{"compound": "AlNaP₂S₆", "space_group": "#43", "system": "p-type transport", "method": "HSE06 + spin-orbit coupling", "thermoelectric power (TEP) at 600 K with doping of 1e+18 per cubic centimetre [uV/K]": 781, "thermoelectric power (TEP) at 600 K with doping of 1e+19 per cubic centimetre [uV/K]": 583, "thermoelectric power (TEP) at 600 K with doping of 1e+20 per cubic centimetre [uV/K]": 384, "thermoelectric power (TEP) at 600 K with doping of 1e+21 per cubic centimetre [uV/K]": 178}
{"compound": "KB3H8", "space_group": "P21/m", "system": "electrons", "method": "r2SCAN + spin-orbit coupling", "thermoelectric power (TEP) at 600 K with doping of 1e+18 per cubic centimetre [uV/K]": -769, "thermoelectric power (TEP) at 600 K with doping of 1e+19 per cubic centimetre [uV/K]": -570, "thermoelectric power (TEP) at 600 K with doping of 1e+20 per cubic centimetre [uV/K]": -373, "thermoelectric power (TEP) at 600 K with doping of 1e+21 per cubic centimetre [uV/K]": -180}
{"compound": "Bi₁₀O₂₄Se₃", "space_group": "#5", "system": "negative charge carriers (e⁻)", "method": "HSE06 + spin-orbit coupling", "thermoelectric power (TEP) at 600 K with doping of 1e+18 per cubic centimetre [uV/K]": -601, "thermoelectric power (TEP) at 600 K with doping of 1e+19 per cubic centimetre [uV/K]": -403, "thermoelectric power (TEP) at 600 K with doping of 1e+20 per cubic centimetre [uV/K]": -209, "thermoelectric power (TEP) at 600 K with doping of 1e+21 per cubic centimetre [uV/K]": -45}
{"compound": "ZrF₄", "space_group": "#14", "system": "negative charge carriers (e⁻)", "method": "HSE06 + spin-orbit coupling", "thermoelectric power (TEP) at 600 K with doping of 1e+18 per cubic centimetre [uV/K]": -720, "thermoelectric power (TEP) at 600 K with doping of 1e+19 per cubic centimetre [uV/K]": -522, "thermoelectric power (TEP) at 600 K with doping of 1e+20 per cubic centimetre [uV/K]": -325, "thermoelectric power (TEP) at 600 K with doping of 1e+21 per cubic centimetre [uV/K]": -144}
{"compound": "SnGaBaH", "space_group": "#156", "system": "p-type transport", "method": "HSE06 + spin-orbit coupling", "thermoelectric power (TEP) at 600 K with doping of 1e+18 per cubic centimetre [uV/K]": 377, "thermoelectric power (TEP) at 600 K with doping of 1e+19 per cubic centimetre [uV/K]": 204, "thermoelectric power (TEP) at 600 K with doping of 1e+20 per cubic centimetre [uV/K]": 107}
{"compound": "PdCs₂C₂", "space_group": "#164", "system": "negative charge carriers (e⁻)", "method": "HSE06 + spin-orbit coupling", "thermoelectric power (TEP) at 600 K with doping of 1e+18 per cubic centimetre [uV/K]": -677, "thermoelectric power (TEP) at 600 K with doping of 1e+19 per cubic centimetre [uV/K]": -480, "thermoelectric power (TEP) at 600 K with doping of 1e+20 per cubic centimetre [uV/K]": -287, "thermoelectric power (TEP) at 600 K with doping of 1e+21 per cubic centimetre [uV/K]": -115}
{"compound": "ordered Mg₀.₂Cd₀.₈Se", "space_group": "#82", "system": "p-type transport", "method": "r2SCAN + spin-orbit coupling", "thermoelectric power (TEP) at 600 K with doping of 1e+18 per cubic centimetre [uV/K]": 633, "thermoelectric power (TEP) at 600 K with doping of 1e+19 per cubic centimetre [uV/K]": 435, "thermoelectric power (TEP) at 600 K with doping of 1e+20 per cubic centimetre [uV/K]": 245, "thermoelectric power (TEP) at 600 K with doping of 1e+21 per cubic centimetre [uV/K]": 100}
{"compound": "SnCaS₂", "space_group": "#11", "system": "p-type transport", "method": "HSE06 + spin-orbit coupling", "thermoelectric power (TEP) at 600 K with doping of 1e+18 per cubic centimetre [uV/K]": 434, "thermoelectric power (TEP) at 600 K with doping of 1e+19 per cubic centimetre [uV/K]": 237, "thermoelectric power (TEP) at 600 K with doping of 1e+20 per cubic centimetre [uV/K]": 70}